r2SCAN predicts that BaTeO2(SO4) (P212121) has a density of 3.93 g cm⁻³, an energy relative to competing phases of 101 meV/atom and a cohesive energy (E_coh) of 4.59 eV atom⁻¹.

r2SCAN+D4 gives Hg3Sb2Se3 (R3m) a density of 7.58 g cm⁻³, an energy relative to competing phases of 33 meV/atom and a total DOS at the Fermi energy of 0.02 per eV per atom.

r2SCANh gives Ge4Se3S (Pmn21) a mass of selenium liberated in step 1 relative to initial sample mass of 42.3 %.

r2SCAN+rVV10 predicts that KNaBi4V2O12 (P1) has a density of 6.27 g cm⁻³, an energy relative to competing phases of 35 meV/atom and a cohesive energy (E_coh) of 4.76 eV atom⁻¹.

r2SCAN gives Ni9Te2S4 (P321) an incompressibility of 119 GPa.

r2SCAN gives HfAgIn (F-43m) a cell volume per atom of 22.1 Å3/atom.

r2SCAN gives Ba5CAs2 (Pnma) a formation energy per atom of -0.70 eV atom⁻¹.

the RPA on the bulk modulus (on r2SCAN's orbitals) gives La3ScO6 (R-3) a bulk modulus K calculated within the RPA of 137 GPa.